DFT results

magnesium cadmium oxide MgCd3O4 (Cmmm), Immm order by RPA@r2SCAN → total-energy difference E − E(ordered Cmmm) -0.089 meV/atom
Zr4C2NO (P2/m) by RPA@r2SCAN → total-energy difference E − E(ordered Cmmm) -14.33 meV/atom
V3IrRh (I4mm) by PET-OMat-S (machine-learned potential) → total-energy difference E − E(ordered Cmmm) 3.742 meV/atom
zirconium titanium selenide Zr3TiSe8 (Immm) by DFT-HSE06 → total-energy difference E − E(ordered Cmmm) 1.139 meV/atom
Ba3CaTe2Se2 (Imm2) by HSE12s (remark: doubtful: it includes the strain energy of another functional's geometry) → total-energy difference E − E(ordered Cmmm) -25.58 meV/atom
tungsten aluminum oxide WAlO4 (Immm) by N12 (remark: doubtful: it includes the strain energy of another functional's geometry) → total-energy difference E − E(ordered Cmmm) 98.34 meV/atom
NiRuAl3 intermetallic (I4mm) by HSE12s+SOC (remark: doubtful: it includes the strain energy of another functional's geometry) → total-energy difference E − E(ordered Cmmm) -68.88 meV/atom
WTeO6 (P2/m) by SCAN (remark: doubtful: it includes the strain energy of another functional's geometry) → total-energy difference E − E(ordered Cmmm) 7.151 meV/atom
cesium rubidium fluoride CsRbF4 (I41/amd) by MS-B86bl (remark: doubtful: it includes the strain energy of another functional's geometry) → total-energy difference E − E(ordered Cmmm) -13.30 meV/atom
HfTi2Zn2Al2 intermetallic (Cm), Cm order with 50% unlike pairs by SevenNet-0 (machine-learned potential) → total-energy difference E − E(ordered Cmmm) -0.112 meV/atom
Mn2IrO4 (Imma), Imma order with 62% unlike pairs by DFT-HSE06 (remark: not the ground state; doubtful: it includes the strain energy of another functional's geometry) → total-energy difference E − E(ordered Cmmm) 231.2 meV/atom
Pb4SSeTe2 (Imma), Imma order with 62% unlike pairs by vdW-DF-cx (remark: doubtful: it includes the strain energy of another functional's geometry) → total-energy difference E − E(ordered Cmmm) -9.562 meV/atom
calcium cobalt copper oxide Ca2CoCuO4 (Immm), Immm order with 50% unlike pairs by r2SCAN+rVV10 (remark: doubtful: it includes the strain energy of another functional's geometry) → total-energy difference E − E(ordered Cmmm) 7.182 meV/atom
YTaBi2O8 (Cmm2) by DFT-PBEsol (remark: doubtful: the cells may differ in a second way, such as a distortion that only some of them made, so their differences needn't come from the stated change) → total-energy difference E − E(ordered Cmmm) -11.77 meV/atom
Ga2SbAs (Imm2) by DFT (LDA) (remark: doubtful: it includes the strain energy of another functional's geometry) → total-energy difference E − E(ordered Cmmm) 15.04 meV/atom
Y4BSeS2 (Imma), Imma order with 62% unlike pairs by BLYP (remark: doubtful: it includes the strain energy of another functional's geometry) → total-energy difference E − E(ordered Cmmm) 112.8 meV/atom
HfCr2N (Cm) by MS-B86bl (remark: doubtful: it includes the strain energy of another functional's geometry) → total-energy difference E − E(ordered Cmmm) -1.862 meV/atom
gallium tantalum oxide GaTaO4 (P-421m) by DFT-PBEsol → total-energy difference E − E(ordered Cmmm) 7.613 meV/atom
sodium lead iodide Na2PbI4 (Imma), Imma order with 62% unlike pairs by MS2 (remark: doubtful: it includes the strain energy of another functional's geometry) → total-energy difference E − E(ordered Cmmm) 47.77 meV/atom
zinc platinum oxide Zn2PtO4 (Imma), Imma order with 46% unlike pairs by DFT-PBEsol → total-energy difference E − E(ordered Cmmm) 209.2 meV/atom
Pb2CdSnTe4 (Imma), Imma order with 62% unlike pairs by BEEF-vdW (remark: doubtful: it includes the strain energy of another functional's geometry) → total-energy difference E − E(ordered Cmmm) -8.591 meV/atom
calcium tin bismuth oxide CaSnBi2O8 (Cmm2) by mBEEF (remark: doubtful: it includes the strain energy of another functional's geometry) → total-energy difference E − E(ordered Cmmm) 7.295 meV/atom
Ca2SiTe4 (Imma), Imma order with 46% unlike pairs by DFT-HSE06 (remark: doubtful: it includes the strain energy of another functional's geometry) → total-energy difference E − E(ordered Cmmm) 180.9 meV/atom
Y4AsP2Sb (P2/m) by DFT-r2SCAN → total-energy difference E − E(ordered Cmmm) -21.17 meV/atom